Calculated properties

Al2Ca (space group Fd-3m), C_Ca-derived rearranged defect by DFT (PBEsol) (remark: not checked against measurements; a host atom left its site as it relaxed) => relative formation energy of C (most stable site = 0) under extreme Al-rich conditions, at which a native defect forms at no energy cost 0.42 eV, relative formation energy of C (most stable site = 0) under extreme Ca-rich conditions, at which a native defect forms at no energy cost 2.43 eV, formation energy relative to the most stable C site, at the midpoint of the chemical potential range 1.43 eV